First-principles data

| compound | symmetry | case | theory | remark | result |
|---|---|---|---|---|---|
| triclinic C7H5Br2NO2 | P-1 | uniaxial strain ε = -1.5% along [001] | MN12-SX | - | calculated Eg 3.72 eV |
| orthorhombic rubidium potassium niobium oxide (RbKNb2O6) | Amm2 | - | SevenNet-l3i5 (machine-learned potential) | - | heat of formation -2.41 eV/atom |
| monoclinic Pb6STe5 | C2/m | (010) in-plane biaxial strain of +1% | DFT (PBEsol) | - | E_strain 1.612 meV per atom; mean in-plane stress σ∥ (positive = tensile) 0.859 GPa |
| orthorhombic ordered Ti0.25Zr0.75Co | Pmmm | - | DFT (PBEsol) | - | heat of formation -0.32 eV/atom |
| β-Ge3N4 | - | (11-20) in-plane biaxial strain of +2% | GLLB-SC | - | calculated Eg 3.43 eV |
| rhombohedral Pb4S2SeTe | R3m | - | TASK | - | calculated Eg 1.47 eV |
| triclinic Sn3Ge3SeS3Te2 | P1 | ordered, space group P1, 38% unlike pairs | DFT-LDA | doubtful: it includes the strain energy of another functional's geometry | E − E(Cm ordering) -1.760 meV per atom |
| MgMoF6 | P-31c | -0.8% biaxial strain in the (0001) plane | DFT (PBEsol) | - | density of electronic states g(E) within roughly 0.4 eV on either side of the Fermi level 0.509 states/eV per atom; degree of spin polarisation around EF 99.99 %; maximum local spin moment 1.245 Bohr magnetons; E_strain 0.119 meV per atom; mean in-plane stress σ∥ (positive = tensile) -0.325 GPa |
| monoclinic hafnium manganese sulfide (Hf2MnS4) | C2/m | - | HSE06 hybrid DFT | - | maximum local spin moment 4.290 Bohr magnetons |
| orthorhombic Ni-Ir-Pt compound NiIrPt | Imma | under 4.5 GPa | DFT (PBEsol) | - | unit-cell parameter a 5.157 angstrom; unit cell dimension b 4.649 angstrom; cell parameter along the c axis 6.687 angstrom; ρ 18.48 g/cc; average nearest-neighbour interatomic distance 2.495 angstrom; mean distance d_avg of the 6 nearest atoms from the Ir site 2.466 angstrom |
| InGa3Sb2As2 | P3m1 | - | PBEsol+D3 | without LO-TO splitting | maximum zone-center phonon frequency (no LO-TO splitting) 253 cm⁻¹ |
| monoclinic Li2N2C2SO | Pm | - | SevenNet-l3i5+D3(BJ) (machine-learned potential) | - | volume per atom 14.7 A^3/atom |
| monoclinic cesium silver sulfide (CsAgS3) | C2/c | - | r2SCAN meta-GGA | - | calculated minimum direct energy gap 1.890 eV |
| cubic Np-Al compound NpAl3 | Pm-3m | uniaxial strain ε = +4.5% along [110] | HSE06 hybrid DFT | not the ground state | magnetic moment per atom 1.01 μ_B/atom |
| monoclinic barium gadolinium sulfide (BaGd2S3) | C2/m | - | HISS | - | magnetic moment per atom 0.00 μ_B/atom |
| Cu3InSb2 | Cmcm | - | DFT (PBEsol) | - | density of electronic states g(E) within roughly 0.4 eV on either side of the Fermi level 0.367 states/eV per atom |